Relaxed structures from a DFT study of interstitial H near the interface of SiO2 on GaN(1-100)

They can include metastable forms and reference structures, such as a clean host or a free molecule. Learned potentials proposed many of the starting structures, and made any amorphous part.

A periodic cell (Ga160H9N160O140Si70, charge -1), relaxed in HSE06:
539
Lattice="12.7344 10.3688 0 -12.7344 10.3688 0 -0.7418 0.9081 25.2844" pbc="T T T"
N -1.834 4.719 0.417
N -1.836 15.082 0.412
Ga -1.82 2.745 0.595
N -1.882 9.903 0.649
N 1.472 10.041 0.616
N -11.263 10.058 0.605
Ga -1.827 13.108 0.594
N 4.577 15.216 0.63
Ga -1.789 18.317 0.645
Ga 1.405 18.435 0.607
Ga 1.412 2.818 0.703
N -5.018 4.621 0.697
N 1.404 4.767 0.689
N 4.589 4.856 0.697
Ga -1.805 7.949 0.66
Ga -5 8.029 0.694
Ga 7.746 8.032 0.692
Ga 1.384 8.053 0.653
N 10.863 9.904 0.653
Ga 1.408 13.168 0.681
N -5.015 14.992 0.715
N 1.402 15.123 0.663
Ga -8.179 8.07 0.807
Ga 4.556 8.077 0.834
N -8.106 10.025 0.835
N 4.629 10.027 0.828
Ga -8.133 13.266 0.83
Ga 4.599 13.257 0.8
N -5.036 9.997 0.909
N 7.709 10.002 0.898
Ga 7.739 13.075 0.931
Ga -4.999 13.078 0.95
Ga -0.206 0.254 1.502
Ga -3.395 5.375 1.541
Ga -0.251 5.437 1.479
Ga -0.213 10.618 1.499
Ga -3.385 15.743 1.544
Ga -0.244 15.803 1.464
N -0.218 2.203 1.576
Ga 2.969 5.495 1.625
N -3.401 7.323 1.619
N -0.202 7.386 1.606
N -0.219 12.568 1.568
Ga 2.971 15.858 1.593
N -3.379 17.692 1.611
N -0.173 17.757 1.579
Ga -6.562 5.435 1.652
Ga 6.189 5.442 1.685
N -6.575 7.378 1.686
N 2.922 7.435 1.689
N 6.174 7.385 1.688
Ga -3.387 10.593 1.723
Ga 9.357 10.595 1.719
Ga -9.741 10.665 1.7
Ga 2.993 10.663 1.696
N -3.325 12.536 1.724
N 9.41 12.538 1.716
N -9.747 12.614 1.694
N 2.987 12.613 1.677
N 2.925 17.801 1.672
Ga -6.582 10.647 1.846
Ga 6.158 10.649 1.83
N -6.612 12.584 1.845
N 6.121 12.587 1.824
N -0.234 4.792 3.349
N -0.224 15.163 3.34
Ga -0.222 2.831 3.418
N -3.392 4.782 3.407
N 2.97 4.815 3.45
Ga -0.216 8.016 3.431
Ga 9.365 7.979 3.45
N -0.211 9.982 3.371
Ga -0.222 13.201 3.41
N -3.376 15.151 3.411
N 2.974 15.187 3.429
Ga -0.193 18.382 3.418
N -0.198 20.346 3.371
Ga -3.36 2.831 3.513
Ga 2.969 2.861 3.515
Ga -9.788 8.031 3.503
Ga -6.578 8.005 3.525
Ga -3.396 7.979 3.456
Ga 2.941 8.036 3.511
Ga 6.171 8.011 3.522
N -3.387 9.936 3.519
N 9.361 9.937 3.514
N -9.764 9.988 3.501
N 2.968 9.993 3.497
Ga -3.359 13.199 3.52
Ga 2.969 13.232 3.498
N -6.57 15.176 3.51
N 6.152 15.178 3.488
N -6.585 9.953 3.612
N 6.156 9.96 3.6
Ga -6.579 13.227 3.619
Ga 6.153 13.229 3.6
Ga -1.797 5.424 4.338
Ga 1.346 5.434 4.341
Ga -1.781 15.793 4.341
Ga 1.355 15.802 4.337
N -1.774 2.183 4.4
N 1.357 2.207 4.376
Ga -4.968 5.427 4.387
Ga 4.552 5.449 4.404
N -8.194 7.392 4.423
N -4.977 7.371 4.416
N -1.797 7.373 4.369
N 1.347 7.385 4.394
N 4.548 7.393 4.401
N 7.783 7.371 4.394
Ga -11.377 10.621 4.373
Ga -1.777 10.601 4.375
Ga 1.35 10.627 4.364
Ga 4.545 10.625 4.448
Ga 7.779 10.605 4.44
Ga 10.97 10.596 4.374
N -4.952 12.558 4.446
N -1.77 12.557 4.403
N 1.358 12.583 4.368
N 4.54 12.579 4.445
N 7.779 12.564 4.435
Ga -4.951 15.797 4.391
Ga 4.548 15.816 4.399
N -1.767 17.743 4.374
N 1.361 17.753 4.407
Ga -8.192 10.619 4.464
Ga -4.964 10.6 4.456
N -8.193 12.573 4.457
Ga -1.797 2.828 6.228
Ga 1.36 2.834 6.217
N -4.979 4.787 6.222
N -1.815 4.782 6.179
N 1.353 4.788 6.181
N 4.562 4.792 6.23
Ga -1.808 8.012 6.206
Ga 1.356 8.019 6.227
Ga 4.552 8.018 6.242
Ga 7.781 8.013 6.227
N -11.363 9.97 6.208
N -1.797 9.968 6.208
N 1.358 9.978 6.195
N 10.958 9.96 6.209
Ga -1.795 13.201 6.232
Ga 1.362 13.207 6.211
N -4.958 15.15 6.22
N -1.791 15.156 6.189
N 1.366 15.162 6.184
N 4.557 15.166 6.232
Ga -1.768 18.376 6.222
Ga 1.375 18.384 6.248
Ga -8.19 8.016 6.269
Ga -4.986 8.009 6.257
N -8.189 9.965 6.274
N -4.98 9.96 6.273
N 4.548 9.971 6.255
N 7.771 9.966 6.254
Ga -8.181 13.209 6.276
Ga -4.964 13.199 6.271
Ga 4.552 13.213 6.264
Ga 7.768 13.203 6.262
N -0.22 2.182 7.139
Ga -3.385 5.419 7.147
Ga -0.235 5.424 7.123
Ga 2.946 5.431 7.119
N -3.383 7.372 7.148
N -0.235 7.375 7.132
N 2.947 7.381 7.133
N 6.175 7.374 7.095
Ga -0.217 10.611 7.138
Ga 2.943 10.607 7.141
Ga 6.157 10.612 7.134
Ga 9.37 10.604 7.143
N -9.786 12.557 7.135
N -0.216 12.566 7.143
N 2.949 12.566 7.131
N 6.163 12.569 7.146
Ga -6.56 15.795 7.13
Ga -3.37 15.787 7.147
Ga -0.214 15.791 7.144
Ga 2.951 15.798 7.136
Ga 6.162 15.793 7.15
N -3.355 17.739 7.134
N -6.591 7.375 7.167
Ga -9.787 10.604 7.165
Ga -6.585 10.602 7.166
Ga -3.377 10.603 7.157
N -6.569 12.557 7.155
N -3.375 12.559 7.178
N 9.356 12.559 7.17
N -0.194 17.743 7.193
N 2.953 17.749 7.199
Ga -0.203 20.968 7.152
N -0.255 4.774 8.949
N 2.946 4.781 8.941
Ga 6.171 8.015 8.926
N 6.158 9.969 8.942
Ga -0.231 2.826 8.966
N -3.395 4.777 8.983
Ga -6.596 8.004 9.011
Ga -3.38 8.009 8.985
Ga -0.233 8.016 8.973
Ga 2.945 8.003 8.995
N -9.779 9.952 8.988
N -6.591 9.953 8.985
N -3.392 9.966 8.984
N -0.229 9.97 8.957
N 2.946 9.962 8.955
N 9.363 9.965 8.967
Ga -9.779 13.197 8.961
Ga -6.57 13.2 8.986
Ga -3.394 13.195 9.021
Ga -0.228 13.198 8.976
Ga 2.957 13.2 8.959
Ga 6.163 13.204 8.982
Ga 9.341 13.197 9.012
N -6.55 15.146 8.955
N -3.374 15.144 8.983
N -0.221 15.156 8.984
N 2.953 15.16 8.964
N 6.166 15.158 8.986
Ga -3.352 18.378 8.967
N -0.203 20.318 8.979
Ga -0.176 18.372 9.05
Ga 2.956 18.379 9.061
N 1.361 2.148 9.833
Ga 4.564 5.439 9.829
N 4.596 7.379 9.8
N 7.776 7.351 9.813
Ga 7.741 10.618 9.844
N -8.172 12.529 9.845
N 1.366 12.545 9.844
N 4.563 12.552 9.847
N -1.804 2.188 9.928
Ga -4.971 5.395 9.937
Ga -1.818 5.404 9.939
Ga 1.342 5.449 9.854
N -4.979 7.348 9.864
N -1.802 7.359 9.93
N 1.321 7.387 9.883
Ga -11.357 10.563 9.931
Ga -8.187 10.577 9.909
Ga -5.001 10.612 9.881
Ga -1.795 10.599 9.903
Ga 1.368 10.575 9.901
Ga 4.548 10.586 9.859
Ga 10.949 10.599 9.896
N -4.997 12.568 9.948
N -1.803 12.562 9.937
N 7.738 12.575 9.935
Ga -4.967 15.767 9.913
Ga -1.807 15.769 9.948
Ga 1.369 15.808 9.908
Ga 4.556 15.794 9.879
N -1.776 17.723 9.935
N -8.187 7.378 9.986
N 1.4 17.755 10.079
Ga 1.353 2.846 11.608
N 1.298 4.769 11.634
N 4.59 4.752 11.609
Ga 7.761 8.023 11.6
N 7.728 9.97 11.633
Ga -8.178 13.199 11.642
Ga 1.377 13.202 11.637
Ga -4.959 8.014 11.655
Ga 4.538 7.996 11.677
N -1.794 9.936 11.713
N 1.361 9.932 11.709
N 10.95 9.938 11.706
N -8.208 9.951 11.735
N -5.015 9.961 11.679
N 4.542 9.954 11.656
Ga 4.547 13.18 11.663
N 4.558 15.146 11.678
N 1.361 15.176 11.712
Ga -1.797 2.84 11.768
N -4.956 4.761 11.793
N -1.853 4.784 11.791
Ga -1.774 7.982 11.767
Ga 1.395 7.981 11.807
N -11.347 9.924 11.761
Ga -5.028 13.2 11.811
Ga -1.797 13.201 11.778
Ga 7.709 13.188 11.803
N -4.948 15.14 11.771
N -1.834 15.152 11.803
Ga -1.78 18.36 11.757
Ga -8.158 8.015 11.854
Ga 1.411 18.373 12.017
N 2.994 7.276 12.378
Ga 2.96 5.443 12.488
N 6.225 7.337 12.526
N 2.948 12.544 12.515
N -9.794 12.615 12.504
N -0.177 2.123 12.612
N -6.484 7.312 12.618
Ga 6.122 10.529 12.604
Ga -3.407 10.562 12.594
Ga 9.319 10.568 12.562
N -3.404 12.5 12.636
N -0.171 12.496 12.616
N 9.334 12.5 12.623
Ga -6.614 15.756 12.603
N -3.421 17.781 12.612
Ga -0.209 5.361 12.706
N -3.411 7.394 12.652
Ga -6.601 10.536 12.672
Ga -0.198 10.512 12.677
Ga 2.966 10.523 12.682
Ga -9.779 10.638 12.726
N -6.645 12.496 12.727
N 6.094 12.494 12.718
Ga -0.214 15.72 12.739
Ga 6.142 15.718 12.657
Ga 2.981 15.751 12.652
Ga -0.211 20.9 12.688
Ga -3.401 5.412 12.828
Ga -3.412 15.803 12.801
N -0.24 7.309 12.867
N -0.245 17.676 12.899
N 3.105 17.714 13.106
H -3.374 12.774 13.617
H 9.358 12.764 13.607
O 2.847 4.557 14.063
O 6.092 9.547 14.129
Si 2.899 13.188 14.149
Si -9.855 13.341 14.117
O -6.691 14.791 14.142
O 2.889 14.775 14.144
Si 0.026 2.768 14.232
O -0.261 4.336 14.217
Si 6.334 7.974 14.166
O -6.626 9.518 14.19
O -3.532 9.744 14.19
O 9.17 9.765 14.159
H 2.973 10.175 14.175
H -9.854 10.297 14.207
Si 0.045 13.118 14.24
O -0.169 14.699 14.243
O 5.997 14.746 14.188
Si -3.54 18.54 14.213
Si -6.345 7.949 14.26
Si -3.48 8.15 14.258
O -0.221 9.591 14.259
Si -6.984 13.239 14.314
Si 5.763 13.175 14.334
O -0.244 19.962 14.258
Si -0.53 8.04 14.498
Si -0.61 18.427 14.501
O -3.391 4.977 14.618
H 2.7 7.898 14.551
O -3.323 15.412 14.591
O 1.515 2.385 14.765
O 7.794 7.604 14.813
O 1.51 12.641 14.779
O 4.277 12.692 14.813
O -8.488 12.832 14.795
O 5.194 7.082 14.856
O -4.884 7.594 14.892
O -2.084 7.706 14.924
Si 3.641 17.829 14.879
O -2.157 18.102 14.907
O -7.514 7.068 14.954
O -1.038 1.898 15.082
O -1.083 12.327 15.078
Si 3.776 7.569 15.449
O -6.121 12.548 15.463
O 6.663 12.501 15.462
O -9.053 8.895 15.675
O 0.236 7.39 15.777
O 2.846 16.8 15.836
O 0.125 17.75 15.762
Si -3.422 4.659 16.195
O 4.189 8.941 16.226
Si -3.426 15.113 16.165
O 3.306 6.359 16.402
O -4.875 14.524 16.547
Si -1.351 2.277 16.613
O -2.376 3.489 16.578
Si -1.384 12.724 16.608
O -2.372 13.969 16.604
O 7.875 14.442 16.658
Si 7.293 12.962 16.866
Si -5.532 13.104 16.852
O 8.358 11.784 17.062
O -4.552 11.889 17.192
O 0.024 2.759 17.299
O -3.103 5.834 17.26
Si -8.85 9.145 17.278
O 0.001 13.142 17.313
O -3.2 16.292 17.253
Si 0.194 7.576 17.399
O -1.997 11.456 17.391
Si 0.068 17.943 17.379
O 10.838 11.375 17.461
Si 2.763 16.77 17.464
O 0.564 9.132 17.648
O -9.951 10.276 17.641
O 0.388 19.511 17.606
Si 4.056 9.233 17.778
Si 2.917 6.468 17.948
O 1.221 16.94 17.92
O -9.128 7.694 17.959
O -7.457 9.61 17.988
O 2.909 10.359 17.98
O 1.308 6.601 18.069
O -1.202 7.283 18.144
O -6.521 13.357 18.095
O 3.39 15.45 18.148
Si 9.4 11.436 18.207
Si -3.395 11.491 18.198
O 6.375 12.987 18.179
O -1.285 17.649 18.192
O 3.639 7.823 18.483
O 5.42 9.7 18.483
Si -11.299 9.98 18.487
Si -2.569 6.552 18.597
Si 1.476 10.002 18.645
Si -2.673 16.943 18.627
O 3.514 5.188 18.705
Si 0.435 2.506 18.834
O -3.695 10.063 18.801
O 8.974 10.086 18.917
Si 0.412 12.886 18.851
O -3.735 7.549 19.09
O -11.929 11.329 19.06
O 0.719 11.331 19.096
O 1.671 3.435 19.154
O 1.678 13.774 19.165
O -3.824 17.944 19.166
O -3.317 12.64 19.334
O 9.443 12.638 19.297
O 4.207 13.219 19.414
Si 3.12 14.394 19.354
Si 3.09 3.933 19.623
Si -7.076 9.838 19.573
Si -6.991 12.91 19.566
O -8.589 13.097 19.564
Si 5.761 12.884 19.655
O 1.855 19.393 19.694
O -0.761 2.95 19.804
Si -4.155 8.914 19.814
O -6.626 11.368 19.812
O -0.784 13.349 19.816
O -2.265 5.65 19.936
O 1.807 9.098 19.918
O -2.372 15.993 19.928
Si 8.594 8.933 19.964
O -5.773 8.956 20.004
Si 5.677 9.861 20.077
O 5.935 11.432 20.335
Si -2.142 2.43 20.43
O 7.037 9.041 20.429
Si -2.151 12.791 20.447
O -8.385 9.572 20.508
O 6.457 13.884 20.718
Si -9.785 8.808 20.838
O -6.321 13.767 20.775
O 3.143 15.08 20.807
O 4.346 9.394 20.899
O 3.315 17.631 20.931
O 3.125 7.08 21.028
Si 2.882 8.671 21.029
O -1.853 11.306 20.976
O 10.871 11.324 20.993
O 3.028 4.453 21.145
O -4.546 5.433 21.165
O -3.31 9.114 21.197
O -4.633 15.734 21.168
O 5.489 16.246 21.237
Si -2.953 5.137 21.319
O 5.359 5.737 21.291
O 9.554 9.064 21.265
Si -3.03 15.473 21.322
O -2.669 3.546 21.463
O -2.696 13.894 21.488
Si 6.722 15.235 21.541
Si 3.891 16.285 21.534
Si -6.088 15.15 21.575
Si 3.771 5.772 21.673
O -0.699 8.985 21.808
Si -2.031 9.928 21.797
O -0.59 19.416 21.77
Si -1.945 20.316 21.826
O -10.603 9.222 22.155
O 2.034 9.022 22.341
O -2.369 5.793 22.715
O -2.427 16.15 22.7
Si 0.652 19.714 22.796
Si 0.528 9.245 22.869
O -12.385 10.925 23.115
O 3.493 16.177 23.11
O 0.311 10.845 23.158
O -6.029 15.062 23.197
O 6.724 15.078 23.159
O 3.438 5.76 23.258
O -2.221 10.437 23.31
O 10.578 10.44 23.343
O -4.524 11.055 23.834
O 8.236 11.055 23.828
O 2.637 11.275 23.847
O -7.303 11.096 23.896
O 5.44 11.086 23.892
O -10.093 11.305 23.865
O -4.457 6.622 23.956
O -4.471 17.003 23.972
Si -2.852 6.484 24.109
O -7.099 6.83 24.137
Si -2.864 16.848 24.104
O 0.598 18.845 24.149
O 5.624 6.828 24.154
O 0.44 8.398 24.232
Si -5.827 5.872 24.257
Si -2.992 11.416 24.293
Si 9.766 11.418 24.297
Si -11.624 11.699 24.278
Si 1.103 11.652 24.275
Si -5.836 16.241 24.275
O -2.63 2.612 24.369
O 0.794 2.888 24.381
Si 4.043 6.636 24.447
O -2.315 7.948 24.378
O -2.644 12.976 24.368
O 0.787 13.213 24.368
Si 4.046 17.002 24.373
O -2.277 18.296 24.369
O -9.247 8.111 24.526
H -5.71 8.752 24.462
H 7.033 8.754 24.46
Si 6.877 11.551 24.54
Si -8.691 11.699 24.52
Si 4.04 11.681 24.502
O 4.085 13.273 24.544
O 3.482 8.112 24.564
Si -5.871 11.552 24.555
O -8.636 13.29 24.572
O -5.771 13.122 24.673
O 6.965 13.123 24.65
H 0.698 6.016 25.011
H 0.694 16.368 24.984
